DFT results

the reaction CHCHCHCCH* → CHCHCH* + CHC* on Si-terminated NiSi2(111)
functional: harmonic transition-state theory on rev-vdW-DF2
remark: this method missed its lab check on barriers
log10 k_fwd (s⁻¹) at 200 °C: 0.6
log10 k_fwd (s⁻¹) at 300 °C: 2.9
log10 k_fwd (s⁻¹) at 400 °C: 4.5
log10(k_rev/s⁻¹) at 300 °C, per site at unit coverages: 8.4

the reaction Ru(acac)2(CO)2* + H* → Ru(acac)(CO)2* + Hacac* on Al-terminated RuAl(100), Hacac: acetylacetone (enol), acac: acetylacetonate
functional: harmonic transition-state theory on RPBE//rev-vdW-DF2
remark: the barrier may be too low, as DFT didn't follow the whole path; the barrier may be far too high, as the path may not begin at the reactant's lowest pose; only an estimate, as no saddle converged
log10 of the site-normalized forward rate constant in s⁻¹ at unit coverages, 200 °C: 2.6
log10 of the site-normalized forward rate constant in s⁻¹ at unit coverages, 300 °C: 5.0
log10 of the site-normalized forward rate constant in s⁻¹ at unit coverages, 400 °C: 6.6
log10(k_rev/s⁻¹) at 300 °C, per site at unit coverages: -13.9

reaction Ti(N(CH3)2)2(HCl)(NH)* → Ti(N(CH3)2)2(NH)* + HCl* on N/Ti-terminated TiN(100)
functional: harmonic transition-state theory on r2SCAN+rVV10//rev-vdW-DF2
remark: the same calculation in rev-vdW-DF2 missed its lab check on barriers; only an estimate, as no saddle converged; a reactant or product has no intact minimum; further bonds break past the saddle
log10 k_fwd (s⁻¹) at 200 °C: 10.7
log10 k_fwd (s⁻¹) at 300 °C: 11.3
log10 k_fwd (s⁻¹) at 400 °C: 11.7

dissociation of adsorbed cyclo[CH(SiCl₂)CHCHCHCH] into adsorbed Cp and SiCl₂ on Si-terminated IrSi(011) (lattice parameters b < a < c)
functional: harmonic transition-state theory on r2SCAN+rVV10//rev-vdW-DF2
remark: the same calculation in rev-vdW-DF2 missed its lab check on barriers
log10 k_fwd (s⁻¹) at 200 °C: 0.7
log10 k_fwd (s⁻¹) at 300 °C: 3.0
log10 k_fwd (s⁻¹) at 400 °C: 4.7
log10(k_rev/s⁻¹) at 300 °C, per site at unit coverages: 5.3

CH₂NC + O → CHNC + OH reaction with all species adsorbed on Co(0001)
functional: harmonic transition-state theory on r2SCAN+rVV10//rev-vdW-DF2
remark: the same calculation in rev-vdW-DF2 missed its lab check on barriers
log10 of the site-normalized forward rate constant in s⁻¹ at unit coverages, 200 °C: 3.6
log10 of the site-normalized forward rate constant in s⁻¹ at unit coverages, 300 °C: 5.2
log10 of the site-normalized forward rate constant in s⁻¹ at unit coverages, 400 °C: 6.3
log10(k_rev/s⁻¹) at 300 °C, per site at unit coverages: 5.8

the reaction Al(CH2CHCH2)(C2H5)* → Al(C2H5)* + CH2CHCH2* on Al/Ir-terminated IrAl(110)
functional: harmonic transition-state theory on RPBE//rev-vdW-DF2
log10 k_fwd (s⁻¹) at 200 °C: 10.2
log10 k_fwd (s⁻¹) at 300 °C: 10.7
log10 k_fwd (s⁻¹) at 400 °C: 11.1
log10(k_rev/s⁻¹) at 300 °C, per site at unit coverages: 4.4

reaction Al(N(CH3)2)3* + Ti(N(CH3)2)2Cl2* → Al(N(CH3)2)3Cl* + Ti(N(CH3)2)2Cl* on Al-terminated γ-TiAl(110)
functional: harmonic transition-state theory on optB88-vdW//rev-vdW-DF2
remark: the same calculation in rev-vdW-DF2 missed its lab check on barriers
log10 of the site-normalized forward rate constant in s⁻¹ at unit coverages, 200 °C: -2.7
log10 of the site-normalized forward rate constant in s⁻¹ at unit coverages, 300 °C: 0.1
log10 of the site-normalized forward rate constant in s⁻¹ at unit coverages, 400 °C: 2.0
log10(k_rev/s⁻¹) at 300 °C, per site at unit coverages: 0.2

the reaction MoOI2* → MoOI* + I* on Mo(321)
functional: harmonic transition-state theory on rev-vdW-DF2
remark: this method missed its lab check on barriers; a bond is so stretched that an adsorbate may be little more than its pieces
log10 k_fwd (s⁻¹) at 200 °C: 11.4
log10 k_fwd (s⁻¹) at 300 °C: 11.5
log10 k_fwd (s⁻¹) at 400 °C: 11.6

the reaction Al(CH3)2Cl* → Al(CH3)Cl* + CH3* on Al-terminated θ-CuAl2(001) precovered with 2.2 acac per nm², 1.83 nm² cell, acac: acetylacetonate
functional: harmonic transition-state theory on rev-vdW-DF2
remark: this method missed its lab check on clean surfaces' barriers; the surface itself rearranges; the layer has a lower arrangement that the search missed; may be too fast, as any rise to the separated fragments isn't counted
log10 k_fwd (s⁻¹) at 200 °C: 3.4
log10 k_fwd (s⁻¹) at 300 °C: 4.9
log10 k_fwd (s⁻¹) at 400 °C: 6.0

reaction CH₃N(CH)CCHN(CH₂)CH₂(a) → CH₃N(C)CCHN(CH₂)CH₂(a) + H(a) on δ-Ni₂Si(100), Ni termination, b < a < c axis convention
functional: harmonic transition-state theory on RPBE//rev-vdW-DF2
log10 k_fwd (s⁻¹) at 200 °C: 3.9
log10 k_fwd (s⁻¹) at 300 °C: 5.5
log10 k_fwd (s⁻¹) at 400 °C: 6.7
log10(k_rev/s⁻¹) at 300 °C, per site at unit coverages: 9.3

the reaction CoHCl* + H* → CoCl* + H2* on Al/Co-terminated CoAl(110)
functional: harmonic transition-state theory on RPBE//rev-vdW-DF2
remark: the program warned about an electronic state; only an estimate, as no saddle converged
log10 of the site-normalized forward rate constant in s⁻¹ at unit coverages, 200 °C: -1.0
log10 of the site-normalized forward rate constant in s⁻¹ at unit coverages, 300 °C: 1.4
log10 of the site-normalized forward rate constant in s⁻¹ at unit coverages, 400 °C: 3.1
log10(k_rev/s⁻¹) at 300 °C, per site at unit coverages: 6.1

the reaction SiC* → C* + Si* on Si-terminated TaSi2(10-12)
functional: harmonic transition-state theory on RPBE//rev-vdW-DF2
remark: the saddle has no imaginary mode on a rigid slab; the surface itself rearranges
log10 k_fwd (s⁻¹) at 200 °C: 0.3
log10 k_fwd (s⁻¹) at 300 °C: 2.5
log10 k_fwd (s⁻¹) at 400 °C: 4.1

Mo(NH₃)Br* → Mo(NH₃)* + Br* on the Mo/N-terminated β-Mo₂N(001) surface
functional: harmonic transition-state theory on RPBE//rev-vdW-DF2
log10 k_fwd (s⁻¹) at 200 °C: 10.9
log10 k_fwd (s⁻¹) at 300 °C: 11.2
log10 k_fwd (s⁻¹) at 400 °C: 11.4
log10(k_rev/s⁻¹) at 300 °C, per site at unit coverages: 12.0

CH₃OH + Cl → CH₃O + HCl reaction with all species adsorbed on W(110)
functional: harmonic transition-state theory on rev-vdW-DF2
remark: this method missed its lab check on barriers
log10 of the site-normalized forward rate constant in s⁻¹ at unit coverages, 200 °C: 0.8
log10 of the site-normalized forward rate constant in s⁻¹ at unit coverages, 300 °C: 3.2
log10 of the site-normalized forward rate constant in s⁻¹ at unit coverages, 400 °C: 4.9
log10(k_rev/s⁻¹) at 300 °C, per site at unit coverages: 9.4

*Si₂H₆ + *Cl → *SiH₃SiH₂ + *HCl on MoSi₂(101̄1) (hexagonal, Si-terminated)
functional: harmonic transition-state theory on RPBE//rev-vdW-DF2
log10 of the site-normalized forward rate constant in s⁻¹ at unit coverages, 200 °C: -4.6
log10 of the site-normalized forward rate constant in s⁻¹ at unit coverages, 300 °C: -1.7
log10 of the site-normalized forward rate constant in s⁻¹ at unit coverages, 400 °C: 0.4

c-[C(C(CH₂)₂)CH(O)CHC(C)CHCH]* → c-[C(C(CH)(CH₂))CH(O)CHC(C)CHCH]* + H* on Ru(0001)
functional: harmonic transition-state theory on optB88-vdW//rev-vdW-DF2
remark: the same calculation in rev-vdW-DF2 missed its lab check on barriers
log10 k_fwd (s⁻¹) at 200 °C: 3.6
log10 k_fwd (s⁻¹) at 300 °C: 5.3
log10 k_fwd (s⁻¹) at 400 °C: 6.6
log10(k_rev/s⁻¹) at 300 °C, per site at unit coverages: 6.8